First-principles data

1. alpha-MoB2 (P6/mmm), -3% biaxial strain in the (0001) plane, other dimensions held: DFT (PBEsol) density of states N(E) averaged over approximately EF ± 0.2 eV 0.451 states/eV per atom, average band velocity magnitude at EF 6.954 10⁵ m/s, E_strain 40.22 meV per atom, mean in-plane stress (negative in compression) -26.21 GPa